Simulation summary

diamond cubic Si, Au_Si-C_Si complex, charge -1, spin 1, about C3v symmetry, nucleus: Si with 4 Si at 2.36 to 2.37 Å, 5.97 Å from the atom with the most spin, mean of 6 alike; HSE06 (remark: the isotropic part lacks core polarization); ²⁹Si isotropic hf coupling (A_xx + A_yy + A_zz)/3 -14.4 MHz; b(²⁹Si) (A∥ = a + 2b) -2.18 MHz